Formula, Symmetry, System, Theory, Remark, Result
the reaction NbCl5* → NbCl4* + Cl* on Si-terminated NbSi2(10-12) precovered with 6.5 CH3 per nm², -, 1.53 nm² cell, r2SCAN+rVV10//rev-vdW-DF2, "the same calculation in rev-vdW-DF2 missed its lab check on clean surfaces' barriers; the surface itself rearranges; the layer rearranges into a higher form than its reference, and a lower one may exist; may include a further rebuilding of the surface; getting through the layer probably has a higher barrier", saddle-point energy with respect to the gaseous reactant 0.06 eV
solid Tb(C5Me5)2(allyl), -, "molecular solid, I-4, 4 f.u. per primitive cell", rev-vdW-DF2, this method missed its lab check on differences between like compounds; this functional's sublimation energies depend on the pseudopotentials, "energy of sublimation in the static-lattice approximation 129.2 kJ/mol; subl. enthalpy (298 K, ΔE_static − 2RT approximation) 124.2 kJ/mol; crystal dissociation energy into unrelaxed monomers 133.1 kJ/mol; energy of the gas-phase optimised molecule relative to the isolated molecule in its crystal conformation -3.9 kJ/mol"
reaction SiH3CH3* → SiH2CH3* + H* on Si-terminated IrSi(011) (axes b < a < c) precovered with 2.5 CH2CHCH2 per nm², -, surface cell area 1.57 nm², harmonic transition-state theory on RPBE//rev-vdW-DF2, any barrier to entering the layer is left out, "log₁₀ of the reaction probability per gas-surface collision at 300 °C, without blocking by the layer -13.3"
zinc-blende gallium(III) arsenide, F-43m, "silver interstitial, lowest-energy structure taken separately for each charge", DD-r2SCAN, -, isotropic elastic dipole in charge state +1 with the Fermi level at the VBM (positive for lattice expansion) 8.3 eV
excess Ti atom dissolved in porous OSG (SiCOH) at two methyl groups per three Si, -, "in the +1 charge state, mean over the most stable site of each cell", r²SCAN, the glass is a bond-switching model, Bader charge of Ti 1.78 e; N↑ − N↓ 1 μ_B
"In-Ga-Zn oxide (amorphous, 1:1:2 metal atomic ratio)", -, "O atom (bonded to 1 Ga and 2 Zn; 3.20 Å from the defect) at interstitial H (charge -1; as H on metal; nearest metals Zn at 1.6 Å, Zn at 1.9 Å, Ga at 2.5 Å, Zn at 2.6 Å and Ga at 3.0 Å)", r²SCAN, such values missed their lab check; a learned potential made the glass; usually not the lowest form at this charge, ¹⁷O QCC (C_Q) 4.06 MHz; η (EFG) 0.67
gallium(III) phosphide, F-43m, "Ga-site Si at a perfect (undissociated) screw dislocation, Burgers vector 1/2⟨110⟩, line along ⟨110⟩, core structure: glide set, reconstructed with a double period, one defect per 15.4 Å of line", HSE06 on r2SCAN geometries, not checked against measurements, equilibrium charge state q at the dislocation core for EF = E_VBM + Eg/2 1 e; equilibrium charge state q in the bulk for EF = E_VBM + Eg/2 1 e; Fermi level above the bulk VBM at which the defect at the core changes between charge states +1 and 0 1.18 eV; Fermi level above the bulk VBM at which the defect at the core changes between charge states 0 and -1 1.30 eV
Ag atom inserted into amorphous ZrSiO4, -, EF at midgap, HSE06 on r2SCAN geometries, not checked against measurements; a learned potential made the glass, preferred charge state 1 e
hafnon (hafnium orthosilicate), -, "titanium on the hafnium site paired with aluminum on the silicon site, charge -1, Cs symmetry, local vibrational mode: the 2nd highest of 2, in a phonon gap", r²SCAN, -, fraction of the mode's kinetic energy on one O atom 1.75 Å from the defect Al atom 0.46; fraction of the mode's kinetic energy on one O atom 1.73 Å from the defect Al atom 0.20; kinetic energy distribution (KED) fraction for the Al atom in the defect 0.19
amorphous Al2O3 with a surface OH concentration of 7.2 per nm², -, "reaction O-H* + Si2Cl6 → O-Si(SiCl3)Cl2* + HCl (first ligand exchange; SiCl3 = trichlorosilyl), 1.11 nm² surface cell", r2SCAN+rVV10, one patch of a glass that a learned potential made; other bonds change too, Bader charge of the reacting O atom at the transition state -1.57 e; Bader charge of the reacting H atom at the transition state 0.60 e; Bader charge of the reacting Si atom at the transition state 2.31 e; Bader charge of the reacting Cl atom at the transition state -0.67 e
clean (111) surface of copper, -, "N atom (bonded to 2 C and Si) of intact adsorbed SiH2(NEt2)2, surface coverage 0.67 nm⁻²", r2SCAN+rVV10, -, bond distance R(N–C) 1.46 Å; bond distance R(N–Si) 1.71 Å; height h above the top non-H atom of the adsorbate-free slab 3.2 Å
"In-Ga-Zn oxide (amorphous, 1:2:1 metal atomic ratio)", -, "Zn atom (neighbours O at 1.94, 1.97, 2.01 and 2.05 Å; nearest metal In at 2.96 Å; 4.78 Å from the defect) at an O vacancy with two H 2.4 and 2.7 Å away (charge +1; as H2; the missing O was bonded to 1 In, 1 Ga and 1 Zn; the metals nearest to the vacant site are Ga at 2.0 Å, Zn at 2.0 Å, In at 2.9 Å, Ga at 3.1 Å and Ga at 3.2 Å)", HSE06 on r2SCAN geometries, not checked against measurements; a learned potential made the glass; the isotropic part lacks core polarization; this form is never the stable one in HSE06, zinc-67 isotropic hyperfine constant 10.8 MHz; smallest-magnitude principal value of the ⁶⁷Zn hyperfine tensor 10.2 MHz; intermediate-magnitude principal component of the zinc-67 hyperfine interaction 10.5 MHz; ⁶⁷Zn hyperfine tensor eigenvalue of greatest magnitude 11.8 MHz
bare TiN(100), -, "reaction CCTBA → CO* + C11H10Co2O5* (dissociative adsorption), 1.16 nm² cell", rev-vdW-DF2//r2SCAN+rVV10, not checked against measurements, "reaction energy from separated reactants to product -2.07 eV; reaction energy relative to the separated reactants, product at the best site found -2.44 eV"
amorphous In-Zn oxide (In:Zn = 5:1), -, "O atom (bonded to 3 In and 1 Zn at 1.95 to 2.19 Å), defect-free, quenched sample 5", LAK on r2SCAN geometries, such values missed their lab check; a learned potential made the glass, ¹⁷O QCC (C_Q) -0.82 MHz
AgCl(100) surface, -, "reaction Ag* + Cl* + HBr(g) → AgBr* + HCl(g) at a top Ag atom (originally bonded to 4 Cl), 1.81 nm² surface cell", rev-vdW-DF2//r2SCAN+rVV10, "not checked against measurements; the whole slab distorted, so it may not be the real surface", reaction energy of the ligand's uptake -0.29 eV
amorphous InGaZnO4 quenched at 3 K/ps, -, "O atom (bonded to 1 Ga and 3 Zn; 2.54 Å from the defect) at an O vacancy holding one H (charge +1; as H on metal; the missing O was bonded to 2 In and 2 Zn; nearest metals Zn at 1.9 Å, In at 2.0 Å, Zn at 2.3 Å, In at 2.4 Å and Ga at 3.4 Å)", r²SCAN, such values missed their lab check; a learned potential made the glass, ¹⁷O QCC (C_Q) -2.99 MHz; η (EFG) 0.78
reaction Cu(hfac)(cod)(g) + Al(CH3)3(g) + 10 H2(g) → CuAl(s) + cod(g) + CH3CCH(g) + C2H4(g) + 3 CH4(g) + 2 H2O(g) + 6 HF(g), -, "cod: 1,5-cyclooctadiene, hfac: hexafluoroacetylacetonate", ωB97M(2) with measured sublimation enthalpies and rev-vdW-DF2's formation energy of the solid, the same calculation in ωB97M-V missed its lab check, ΔrH(298 K) -4.50 eV
reaction HfCpN* + H* → HfN* + CpH* on Hf/N-terminated HfN(100), -, -, harmonic transition-state theory on RPBE//rev-vdW-DF2, "the saddle is only one stage's, and another may be higher; DFT didn't follow the whole path", "log10 of the forward rate constant in s⁻¹ at 200 °C, per site at unit coverages -11.9; log10 of the forward rate constant in s⁻¹ at 300 °C, per site at unit coverages -7.6; log10 of the forward rate constant in s⁻¹ at 400 °C, per site at unit coverages -4.7; log10 of the reverse reaction rate per site in s⁻¹ at unit coverages and 300 °C 6.5"
Ru_6 on clean GaN(10-10), -, "most stable cluster geometry obtained, surface reaction not included", HSE06+D3(BJ)//r2SCAN+rVV10, "the same calculation in r2SCAN+rVV10 missed its lab check; the intact adatom is only metastable; a larger cell may hold a lower, longer shape; the program warned about an electronic state; the flat form isn't level", energy per atom to break the cluster up completely into isolated adatoms on the surface 1.42 eV
vacant Si site near the interface between a SiO2 overlayer and Si0.75Ge0.25(110) constrained to the in-plane lattice of Si, -, "2.6 Å deep in Si0.75Ge0.25 from interface 2, site coordinated by 2 Ge and 2 Si", r²SCAN, one site in one model; one charge is only metastable; the same calculation in HSE06 missed its lab check, "E(-1/-2) − EV, with EV of Si0.75Ge0.25 0.66 eV"
bixbyite indium sesquioxide, Ia-3, "technetium on the indium site, charge +1, spin 3/2, on the In site with 6 O at a mean 2.18 Å, about S6 symmetry, nucleus: O with 4 In at 2.12 to 2.24 Å, 4.01 Å from the atom with the most spin, mean of 6 alike", DD-PBE0 on HSE06 geometries, -, isotropic ¹⁷O HFCC -0.41 MHz; ¹⁷O dipolar hyperfine coupling T (A∥ = a_iso + 2T) -0.17 MHz; oxygen-17 quadrupole coupling constant (QCC) 1.63 MHz; ∫(ρ↑ − ρ↓) dV over the atom's Voronoi cell 0.001 electrons
dimolybdenum nitride, I4_1/amd, platinum interstitial, r²SCAN, "not checked against measurements; the host's order may not be its lowest; the perfect host can distort, which makes this less sure; the ideal crystal is unstable in this method; a lower, disordered structure isn't counted", "dissolution energy of Pt, referenced to bulk Pt 4.21 eV"
H-passivated Si0.5Ge0.5(100)-2×1 (1 H/dimer atom) at an added O coverage of 13.1 atoms nm⁻², -, "removal of one surface atom as SiO(g), 1.23 nm² surface cell", r2SCAN+rVV10, "not checked against measurements; a rebuilt layer, which a real surface needn't reach; an upper bound; one random arrangement of the alloy", "E_rem, lowest value among the sites found, any ligands sourced from the surface 4.83 eV"
rutile TiO2 with 1 O replaced by S in a supercell of 16 formula units, -, "stress-free, space group Fmm2, the ideal rutile cell's axes a ≤ b, single domain at 0 K and fixed strain", LDA, "the same calculation in r2SCAN+rVV10 missed its lab check; the rutile cell can't hold a distortion that may lower it; the cell is polar, so this may be a frozen ferroelectric's response; undoped rutile TiO2 comes out much too soft", εr along c between E = −1 and +1 MV/cm 268; induced polarization along c at 1 MV/cm 23.67 μC/cm²; volumetric capacitive energy density at 1 MV cm⁻¹ along c 10.01 J/cm³
fluorinated wurtzite ZnO(10-10) with 11.9 F/nm², -, "ligand transfer F* + SiFCl3 → Cl* + SiF2Cl2, which hands Cl to a top Zn atom (originally bonded to 4 F and 1 O), 1.34 nm² surface cell", HSE06-D3(BJ)//r2SCAN+rVV10, "not checked against measurements; the surface is metastable, as it has a lower form", "energy of adsorption before the reaction step (negative if bound) -0.55 eV; net reaction energy including product desorption, relative to the separated reactants -1.10 eV; energy of reaction from the isolated reactants to the adsorbed products, without desorption -1.59 eV; energy change on desorption of the gaseous product 0.48 eV"
amorphous InGaO_x (In/Ga = 1/2), -, "Ga atom (bonded to 4 O; 2.44 Å from the defect) at interstitial H (charge -1; as a hydroxyl; nearest metals Ga at 2.4 Å, Ga at 2.5 Å, Ga at 2.6 Å, Ga at 2.6 Å and In at 2.8 Å)", LAK on r2SCAN geometries, "such values missed their lab check; a learned potential made the glass; metals trap two of the electrons, and in HSE06 such forms are almost never as stable as charge +1; includes a lasting rearrangement of the glass", NQCC C_Q for Ga-71 27.9 MHz
monolayer hexagonal BN, -, "reaction ZnEt2 → ZnEt* + Et* (dissociative adsorption), 1.35 nm² supercell", transition-state theory on RPBE//r2SCAN+rVV10, r2SCAN+rVV10 missed its lab check on barriers, log10(r/s⁻¹) per free site from the gas at 1 Torr and 100 °C -29.1; log10(r/s⁻¹) per free site from the gas at 1 Torr and 200 °C -22.9; log10(r/s⁻¹) per free site from the gas at 1 Torr and 300 °C -18.9; log10(r/s⁻¹) per free site from the gas at 1 Torr and 400 °C -16.1
β-gallia, C2/m, "phosphorus on the oxygen site, O site in a shell of 3 Ga, mean radius 1.91 Å, charge states 0 and -1 with net moments of 1 μB and 0 μB respectively", HISS, one charge is never the lowest (negative U); such values missed their lab check, "photon energy of vertical emission on electron capture at charge 0, if radiative 0.65 eV; vertical photoionization energy for electron emission from charge state -1 3.10 eV"
alpha-quartz silicon dioxide, P3_221, "potassium interstitial paired with aluminum on the silicon site, charge 0, C1 symmetry, atom: the defect's Al, with 4 O as neighbours", RPBE at r2SCAN's lattice, -, Einstein wavenumber ν̃_E in the stiffest direction with the remaining atoms held fixed 625 1/cm
H2O2 + Sn(OH)(OSnOH) reaction yielding Sn(OH)(OOH) + Sn(OH)2 in water, -, "1 M in pure H2O, no dissociation, no explicit solvent waters", DLPNO-CCSD(T)/CBS//B3LYP-D4 plus ωB97M-V/SMD solvation, checked against only a few measurements, free-energy change ΔG from reactants to products at 25 °C -0.1 kJ/mol
amorphous GaZnO_x (Ga/Zn = 1/2), -, "O atom (of a hydroxyl; neighbours Ga at 2.04 Å (which has 5 O), Zn at 2.08 Å (4 O); H at 0.979 Å; 0.98 Å from the defect) at interstitial H (charge +1; as a hydroxyl; nearest metals Ga at 2.4 Å, Zn at 2.5 Å, Zn at 2.6 Å, Zn at 2.8 Å and Ga at 2.9 Å), broadening width 1 eV, energies corrected to reproduce the experimental peak in ZnO", LAK with a full core hole on r2SCAN geometries, such values missed their lab check; a learned potential made the glass; includes a lasting rearrangement of the glass, oxygen K-edge photoabsorption onset (defined by σ reaching 0.25 Mb) 533.49 eV; center of gravity of the O K-edge absorption from 528 to 548 eV 539.15 eV; oxygen K-edge absorption peak energy (1st of 2 peaks) 535.4 eV; energy position of oxygen K-edge XANES peak 2 of 2 537.4 eV
"Ta(NtBu)(NEt2)3 adsorbed on Ge(100)-(2×1), with one OH and one H on each dimer, and every OH on the same side of the row", -, "coverage 0.39 per nm², reacted: TaC16H40N4 (with H from the surface, on O)", RPBE-D3//r2SCAN+rVV10, not checked against measurements; other products may be lower, "ΔE_ads, reactive, from the gas phase (exothermic < 0) -1.66 eV"